Computed values

- β-Si3N4(0001) covered with NH2 (6.0 nm⁻²) and NH (6.0 nm⁻²), band of the Si-N stretch of NH2 bonded to Si (mixed with the motion of the slab's own bonds; 5 modes per cell) at the reacting site before the step Mo(CO)6 → Mo(CO)5* + CO, A_cell = 1.5 nm²: GGA-PBEsol (remark: such values missed their lab check in r2SCAN+rVV10) harmonic wavenumber (intensity-weighted mean) 824 cm-1